Calculated properties

Q: What does GGA-PBEsol give for a (100) slab of Au$_{2}$Ba$_{8}$P in C2/m, no. 12 (19.9 Å thick)?
A: The mean NN distance is 3.126 Å, the vertical distance between the film's topmost and bottommost nuclei is 17.78 Å and the minimum distance between any two atoms is 2.973 Å.

Task: estimate the HSE06 result for a (11-20) slab of CsIO$_{6}$Ti in P312, no. 149 (10.4 Å thick).
Answer: EA 4.6 eV

Task: estimate the PET-MAD-S 1.6 (machine-learned potential) result for MgNZr$_{2}$ in R3m, no. 160.
Answer: atomic volume 18 Å3/atom

Task: estimate the vdW-DF2 result for Ge2Si13As in P1 (middle pair) (remark: doubtful: it includes the strain energy of another functional's geometry).
Answer: pair binding energy (negative = bound) -0.047 eV

Task: estimate the TM result for V substituting for Ga in rock-salt GaN in Fm-3m (1 in 16).
Answer: total magnetization of the cell 1.938 μB and highest spin moment of any atom 1.756 μB

Task: estimate the r²SCAN result for the (110) surface of Ba2MgBi2 in Cmc21 (9.6 Å film).
Answer: surface energy σ 0.7 J m-2

Q: What does r2SCAN+D3(BJ)-ATM give for a Cd$_{\mathrm{In}}$ center in InNa$_{2}$O$_{4}$Rh in P2/m, no. 10 (1 in every 4 substituted)?
A: The total magnetization of the cell is 1 μB and the highest spin moment of any atom is 0.157 μB.

Q: What does HSE06 give for Zn substituting for Sb in a sheet of SbBO3 (1 in 6)?
A: The a-axis length is 4.428 Å, the cell parameter along the b axis is 4.776 Å, the thickness between the outermost atoms is 4.183 Å, the ⟨d$_{NN}$⟩ (dopant site, 3-fold coordination) is 1.966 Å and the change in the in-plane area per atom is -7.982 %.

Q: What does LDA give for a (100) slab of Cl$_{4}$Cs$_{2}$Mg in I4/mmm, no. 139 (10.1 Å thick)?
A: The surface energy σ is 0.3 J m-2.

Task: estimate the rev-vdW-DF2 result for a sheet of Ge$_{2}$Sb$_{2}$Se$_{5}$ in P-3m1, no. 164 (N = 2 layers).
Answer: EA 4.9 eV

Task: estimate the r²SCAN result for a (110) slab of Fe$_{2}$O$_{6}$SrZr in Pmn2$_{1}$, no. 31 (8.8 Å thick) (remark: not the ground state; doubtful: the result may owe much to the strain of another method's geometry).
Answer: magnetization M 0.9 μ_B/atom

Task: estimate the HSE06 result for Al2Si2S5O in Cm.
Answer: G$_{VRH}$ 51.85 GPa, polycrystalline Young's modulus (Hill) 129.1 GPa, mixing energy relative to AlSiO$_{3}$ and AlSiS$_{3}$ in the P-31m structure 74.16 meV/atom, Poisson's ratio (Hill) 0.244, longitudinal sound velocity v$_{l}$ (polycrystalline) 7.510 km s⁻¹ and polycrystalline transverse sound velocity 4.368 km s⁻¹

Q: What does GGA-PBEsol give for a V$_{\mathrm{Mo}}^{×}$ center in Mo$_{2}$N$_{3}$Zr in P6$_{3}$/mcm, no. 193 (36-atom supercell, elemental reference states)?
A: The defect formation energy is 1.4 eV.

Q: What does r2SCAN+D3(BJ) give for a Ge$_{\mathrm{B}}$ center in bandylite (BClCuH$_{4}$O$_{4}$) (1 in every 4 substituted)?
A: The total magnetization of the cell is 3 μB and the highest spin moment of any atom is 0.593 μB.

Q: What does GGA-PBEsol give for Ag$_{2}$GeHgOSTe$_{2}$ in P1, no. 1?
A: The crystallographic density D$_{x}$ is 7.117 g/cc, the mean NN distance is 2.292 Å, the a-axis length is 5.197 Å, the cell parameter along the b axis is 5.949 Å, the unit cell dimension c is 6.898 Å and the average distance from S to its 4 nearest neighbors is 2.482 Å.

Q: What does LDA give for a (110) slab of RhSbZn in F-43m, no. 216 (12.8 Å thick)?
A: The work function is 4.8 eV.

Task: estimate the GGA-PBEsol result for Pd substituting for Pt in Ir2Pt in I4/mmm (1 in 9).
Answer: electronic DOS in a window of about ±0.4 eV centered on the Fermi energy 1.195 states/eV per atom

Task: estimate the PET-MAD-S 1.6 (machine-learned potential) result for SrPd2GaSn in P4/nmm.
Answer: lowest zone-center optical phonon frequency (negative if imaginary) -36.00 cm-1

Q: What does revPBE0 give for a V$_{\mathrm{S}}^{×}$ center (next to 2 Pt and 1 S) in PdPtS$_{4}$ in P2$_{1}$/c, no. 14 (24-atom supercell)?
A: The calculated maximum gap around the Fermi energy is 1.223 eV and the calculated HOMO-LUMO gap is 1.223 eV.

Q: What does WC give for LaCoIr in Imma (remark: doubtful: it includes the strain energy of another functional's geometry)?
A: The mixing energy relative to LaIr$_{2}$ and LaCo$_{2}$ in the Fd-3m structure is -47.68 meV/atom.

Q: What does GGA-PBEsol give for a (11-20) slab of MnNiSn in P6$_{3}$/mmc, no. 194 (4.3 Å thick)?
A: The electronic DOS in a window of about ±0.2 eV centered on the Fermi energy is 0.818 states/eV per atom, the near-E$_{F}$ spin polarization is -39.14 % and the highest spin moment of any atom is 3.403 μB.

Q: What does MACE-MPA-0+D3(BJ) (machine-learned potential) give for a Cl$_{\mathrm{S}}$ center (site 3 of 3) in PtS$_{3}$SeZr in P3m1, no. 156 (1 in every 12 substituted)?
A: The energy of substitution is -0.5 eV.

Task: estimate the HSE06+D3(BJ) result for a P$_{\mathrm{S}}$ center (next to 1 Mo and 2 Re) in Mo$_{2}$NbReS$_{8}$ in Pmm2, no. 25 (1 in every 16 substituted).
Answer: energy of substitution 0.2 eV

Task: estimate the GGA-PBEsol result for a neutral In-on-Ni antisite (site 3 of 3) in Ni5Zn4In in P4/mmm (40-atom cell, from the pure elements).
Answer: defect formation energy 1.5 eV

Q: What does r²SCAN give for Nb$_{2}$O$_{5}$ in C2/m, no. 12?
A: The B$_{0}$ is 63 GPa.

Task: estimate the HSE06 result for Ca$_{2}$MgS$_{3}$ in Immm, no. 71.
Answer: formation energy -2.0 eV per atom

Q: What does mBEEF give for Ga$_{2}$GeLaPd in C2, no. 5?
A: The calculated E$_{gap}$ is 0.0 eV.

Q: What does N12 give for Ti5GaSb2 in I4/mcm (remark: doubtful: it includes the strain energy of another functional's geometry)?
A: The formation energy is -0.7 eV per atom.

Task: estimate the GGA-PBEsol result for a (11-20) slab of BiBr$_{6}$CdCs in P312, no. 149 (14.5 Å thick).
Answer: EA 3.7 eV

Q: What does r²SCAN give for a V$_{\mathrm{Hf}}^{×}$ center in C$_{3}$HfTi$_{5}$ in C2/m, no. 12 (36-atom supercell)?
A: The mean outward relaxation of the nearest neighbours around the defect is -0.021 Å and the largest displacement magnitude among host-lattice atoms is 0.130 Å.

Q: What does mBEEF give for a Li$_{\mathrm{i}}^{×}$ center in ordered LiMg$_{0.5}$Cd$_{0.5}$Bi in P-4m2, no. 115 (24-atom supercell, elemental reference states) (remark: doubtful: it includes the strain energy of another functional's geometry)?
A: The defect formation energy is -0.1 eV.

Q: What does HSE12s give for a Li$_{\mathrm{Pd}}$ center (site 1 of 2) in D022 NbPd$_{3}$ (16.7% Li doping)?
A: The electronic DOS in a window of about ±0.4 eV centered on the Fermi energy is 0.396 states/eV per atom.